[LDA] m-ZrO2 (space group P21/c) with substitutional Ga at 3.12% of cation sites and F at 1.56% of anion sites, no applied stress, one SQS realization with cell contents Zr31GaO63F (remark: not checked against measurements): energy referenced to the polar Pca21 structure = -36.6 meV per formula unit
[r2SCAN] Ti2AlC (titanium aluminum carbide) in P6_3/mmc, O_i diffusion, (001) in-plane diffusion, highest-lying saddle configuration, oxygen neighboured by 1 Al and 2 Ti (remark: rough, from a coarse k-mesh): V_rel = 2.8 Å³